Calculated properties

r2SCAN on r2SCAN+rVV10 geometries predicts that a Ta atom (bonded to 5 F, and to O of the surface) of intact adsorbed TaF5 on hydroxylated α-Al2O3(0001), with 15.3 bridging OH per nm² (coverage 0.73 per nm²) (remark: a bond of the surface opens) has a Bader charge on Ta in the ground state of 3.15 e.
scalar-relativistic ωB97M-V gives the strontium–molybdenum neutral-atom pair in isolation (head-on approach along the lowest potential curve found, at the stated c.m. energy) (remark: not checked against measurements) a distance of closest approach at 1000 eV of 0.651 Å and a distance of closest approach at 3000 eV of 0.4656 Å.
r2SCAN (VASP) predicts that Ni on Al's site at the coherent twin boundary on (111) in Al in Fm-3m has a defect relaxation volume away from the fault, in the bulk-like region of -8.7 Å3.
r2SCAN on r2SCAN+rVV10 geometries gives a surface Mo atom (bonded to 10 Mo, and to C of the adsorbate; level with the adsorbate-free surface's top heavy atom) beside the adsorbed product of the step C5H5* → C5H4* + H* (earlier: Cp is adsorbed alone) on clean (110) surface of molybdenum (adsorption density 0.89 nm⁻²) (remark: the product may have lower forms) a Bader charge on Mo in the ground state of 0.10 e and a Bader atomic charge q(Mo) in the core-hole final state, hole charge counted of -0.33 e.
HISS + one-dimensional multiphonon theory with HSE06 coupling gives P on O's site in InGaZnO4 in P2/m (with its cations ordered, on the O site with 3 In + 1 Zn neighbours at a mean 2.12 Å, net spin 0 μB at charge +7 and 1 μB at charge +6, in a metastable form at charge +6) (remark: it has rearranged away from the named sites; one charge is never the lowest (negative U); an unsure charge correction; from an extrapolated curve; near or past the s-wave limit, so it only shows fast capture; such values missed their lab check badly, and real capture can be far faster) a σn (direct multiphonon, 300 K, q = +7) of 9.3e-12 cm².
r2SCAN on r2SCAN+rVV10 geometries predicts that the reaction Si-F + H2 → Si-H + HF of one molecule with one Si-F bond in amorphous silicon oxyfluoride (SiOF) whose F atomic fraction is 7% (represented by Si36F8O68) (evaluated at one typical 1.58 Å bond, with the attacked Si centre forming one Si–F bond (1.58 Å) and three Si–O bonds (1.60, 1.61, 1.61 Å), and the displaced F linked to 1 Si) (remark: the same calculation in r2SCAN+rVV10 missed its lab check on reaction energies; the glass is a bond-switching model) has an overall reaction energy from the separated molecule and glass to the reacted glass and gaseous by-product (negative if exothermic) of 1.45 eV.
scalar-relativistic PBE0 predicts that an isolated pair of neutral Ca and Cs atoms (lowest electronic state found, spin-unrestricted) (remark: unlike r2SCAN's) has a 2M_S at R = 0.3 Å of 3.
LAK on r2SCAN geometries predicts that 4H-SiC (P63mc) doped with aluminum to 1.3×10²¹ cm⁻³ (2.78% of the silicon sites) (charge-neutral periodic doping, hexagonal site bonded to 4 carbon atoms, cell fixed to the undoped r2SCAN lattice, dopant site symmetry 3m, no spin-orbit interaction) (remark: not checked against measurements; another form is close in energy, and other methods may prefer it) has a dopant-induced shift of the lowest CBM sublevel of 0.052 eV, an unfolded spectral weight of the lowest component of the split conduction band minimum of 91 %, a ΔE of the second-lowest split CBM level (doped minus undoped) of 0.238 eV and a Bloch spectral weight of the next-to-lowest level of the split CB edge of 8 %.
RPBE on rescaled r2SCAN geometries predicts that a free-standing (100) nanofilm (thickness 2.28 nm) of Rh in Fm-3m, #225 (12-atomic-layer-thick film) (remark: not checked against measurements) has a per-atom excess energy E_exc vs. bulk (0 K) of 0.163 eV/atom and a (E − E_bulk)/A at 0 K (A the nominal surface area) of 2.11 J/m2.
LDA predicts that perovskite SrTiO3:Ba (1 Ba_Sr per 4 f.u.) ((001) film at 0% biaxial strain, space group Pm, pseudocubic axes a ≤ b, single domain at 0 K and fixed strain) (remark: the same calculation in r2SCAN+rVV10 missed its lab check; for one orientation of the dopants; seems to include a switch that may be irreversible; the cell is polar, so this may be a frozen ferroelectric's response; its symmetry isn't settled; r2SCAN+rVV10 missed a lab check of how strain shifts anatase's soft mode; omits the quantum motion that keeps real SrTiO3 non-polar) has an out-of-plane polarization change ΔP⊥ under a field of 1 MV/cm applied in the softer sense of 27.93 μC/cm2 and an out-of-plane energy storage density at 1 MV/cm (softer polarity) of 4.93 J/cm³.
rev-vdW-DF2//r2SCAN+rVV10 gives an inhibitor layer of aniline (bound by aniline → C6H6N* + H*, opening a bond of the surface) on dried amorphous SiO2 surface exposing strained Si sites (free OH density 1.4 nm⁻²) (lateral cell area: 1.45 nm²) (remark: r2SCAN+rVV10 missed its lab check on layers' densities and losses; one more molecule would fit; one patch of a glass that a learned potential made; sensitive to the site; the slab has a lower form) a saturation uptake per unit area, until sites run out or further molecules gain over 1.2 eV less than the first of 1.4 molecules per nm².
scalar-relativistic r2SCAN gives the iodine–rhenium neutral-atom pair in isolation (lowest-energy state found, ratio of the interatomic potential to the unscreened nuclear repulsion) (remark: not checked against measurements) a φ(r = 0.4 Å) of 0.0596, a φ(r = 0.45 Å) of 0.0465, a φ(r = 0.5 Å) of 0.0370, a φ(r = 0.6 Å) of 0.0245, a φ(r = 0.7 Å) of 0.0164 and a φ(r = 0.8 Å) of 0.0112.
ωB97X-D3(BJ) predicts that the product complex of the gas-phase ligand exchange Nb((CH3)3CN)(N(CH3)2)3 + SiH2Cl2 → Nb((CH3)3CN)(N(CH3)2)2Cl + SiH2ClN(CH3)2 (2S+1 = 1) has a Nb–N distance (bond broken in the reaction) of 2.33 Å, a MBO of the Nb–N bond that breaks in the reaction of 0.39, a Si–Cl distance (bond broken in the reaction) of 4.79 Å, a MBO of the Si–Cl bond that breaks in the reaction of 0.00, a r_Nb–Cl (bond formed during the reaction) of 2.39 Å and a Nb-Cl Mayer bond order (bond formed by the reaction) of 0.94.
ωB97X-D3(BJ) gives the reactant complex of the gas-phase abstraction Cu(iPr-amd) + Cl → Cu(CH3CH(CH3)NC(CH3)NC(CH3)CH3) + HCl (doublet; iPr-amd: N,N'-diisopropylacetamidinate) a S − S(separated reactants) at 298 K and 1 bar of -118.2 J/(mol K), a Cu–Cl bond length (additional bond between the reactants) of 2.12 Å, a Mayer bond order for the additional inter-reactant Cu-Cl bond of 0.99, a Hirshfeld charge of the first reactant fragment of 0.44 e and a sum of atomic spin populations over the first reactant of 0.93.
ωB97M-V with measured sublimation enthalpies and rev-vdW-DF2's formation energy of the solid gives the reaction 3 RhF6(g) + 17/2 SiH3N(CH3)2(g) → Rh3Si4(s) + 9/2 SiF4(g) + 17/2 HN(CH3)2(g) + 17/2 H2(g) (remark: this method missed its lab check) a ΔHr at 298 K of -58.35 eV.
transition-state theory on rev-vdW-DF2//r2SCAN+rVV10 gives the reaction phenol → OPh* + H* (by O-H scission, with the H going to the surface's N) on clean TiN(100) surface (1.16 nm² supercell, gas pressure 10 Pa) (remark: this method missed its lab check on sticking probabilities) an Arrhenius activation energy Ea with the adsorbed state as initial state, T = 250 °C of 0.04 eV, a log10(k/s⁻¹) from the adsorbed state at 250 °C of 12.2, a log kb (base 10, backward reaction, s⁻¹) at 250 °C of 10.4 and a log10 of the forward turnover frequency in s⁻¹ at 250 °C, neglecting the reverse reaction of 4.4.
LAK on r2SCAN geometries predicts that an O atom (bonded to 2 In and 1 Zn; to 2 In and 2 Zn without the defect; 2.71 Å from the defect) at an O vacancy (charge +2; the missing O was bonded to 1 Ga and 2 Zn; nearest metals Zn at 2.4 Å, Ga at 2.5 Å, Zn at 2.7 Å, Zn at 3.0 Å and Zn at 3.4 Å) in amorphous InGaZnO_x (In/Ga/Zn molar ratio 5/1/3) (remark: such values missed their lab check; a learned potential made the glass; includes a lasting rearrangement of the glass) has a ¹⁷O NMR quadrupolar coupling parameter C_Q of 4.43 MHz.
PBE0-D3(BJ) on r2SCAN+rVV10 geometries gives the reaction Si-H + HF → Si-F + H2 of one molecule with one Si-H bond in hydrogenated amorphous silicon (a-Si:H) containing 10% hydrogen (H12Si108 supercell) (minimum over the sampled bonds of this type) (remark: the same calculation in r2SCAN+rVV10 missed its lab check on reaction energies; a learned potential made the glass; some cells of the glass have a lower form) an overall reaction energy from the separated molecule and glass to the reacted glass and gaseous by-product (negative if exothermic) of -0.94 eV.
ωB97X-D3(BJ) predicts that the transition state of the gas-phase protolysis WH2Cp2 + HI → WH2CpI + CpH (singlet path) has a H···C separation in the nascent bond of 1.14 Å and a forming-bond H-C Mayer BO of 0.80.
scalar-relativistic r2SCAN gives an isolated neutral Sr–Sr atom pair (putative electronic ground state) an energy of the HOMO with the atoms 0.7 Å apart of -3.44 eV, an energy of the HOMO with the atoms 0.8 Å apart of -3.38 eV, an energy of the HOMO with the atoms 0.9 Å apart of -3.17 eV, an energy of the HOMO with the atoms 1 Å apart of -3.34 eV, an energy of the HOMO with the atoms 1.1 Å apart of -3.66 eV and an energy of the HOMO with the atoms 1.2 Å apart of -3.74 eV.
CCSD(T)//ωB97X-D3(BJ) gives the gas-phase dissociation ZrClBr3 → ZrBr3 + Cl (remark: not checked against measurements) a bond dissociation energy D_0 of 4.87 eV.
PBE0-D3(BJ)//ωB97X-D3(BJ) gives the gas-phase dissociative electron attachment e⁻ + Co(O)H2 → Co(O)H + H⁻ (remark: not checked against measurements; the double hybrid and the other functionals disagree; a species has a lower, rearranged form; the neutral has a lower form) a thermochemical threshold at 0 K of 0.66 eV.
RPBE on r2SCAN geometries gives substitutional Sc on the Ir site at the (111) intrinsic stacking fault in Ir in Fm-3m, #225 (remark: not checked against measurements) a segregation energy at the site closest to the fault plane (negative = bound) of -0.341 eV.
PBEsol with a finer k-mesh on r2SCAN+rVV10 geometries predicts that a shorted capacitor of polar (Pca21) Hf0.5Zr0.5O2 (001) between Ti-ended TiN(111) electrodes (8 cation planes thick, ordered alloy, rock-salt TiN strained to fit the film, abrupt single-domain model, polarization counted from cubic fluorite, polarized from bottom to top, with one O vacancy between cation planes 5 and 6 from the bottom, on a site that is fourfold in the bulk, one per 79 Å², neutral cell) (remark: not checked against measurements; the film became distorted at an interface) has an uncorrected E_form per vacancy with μ set by O2 at 0 K of 6.01 eV.